DFT results

| Formula | Space group | System | Method | Volume [Å³ per atom] |
|---|---|---|---|---|
| ordered Sn₀.₂₅Si₀.₂₅Ge₀.₅ | R3m, #160 | biaxially strained by -0.5% in the (10-10) plane | PET-OMat-S (machine-learned potential) | 25.6 |